Computed values

According to SevenNet-l3i5 (machine-learned potential), the zinc indium manganese sulfide Zn2In3MnS8 [R-3m] has a bulk elastic modulus of 67 GPa. At the r2SCAN meta-GGA level, anti-CdI2-type dititanium oxide (uniaxially strained by -1% along [1-100]) shows a lattice parameter a of 2.937 Å, a length of lattice vector c of 4.832 Å, a mass per unit volume of 5.109 g/cm^3, an average nearest-neighbor distance of 2.135 Å, a minimum first-shell coordination distance d_min of O of 2.135 Å and a longest O bond length in the first coordination shell of 2.148 Å. Experiment gives unstrained Ti2O (hexagonal, P-3m1) a = 2.959, c = 4.845 Å and a density of 5 g/cm³ (X-ray density).